Task: estimate the a model fitted to full electron-phonon transport (PBEsol, on bands fitted to HSE06's) result for 3C-SiC (space group F-43m) (carriers: electrons).
Answer: best power factor with electrons, as a mean over directions, by a model fitted to full matrix elements 130 μW/(cm K²)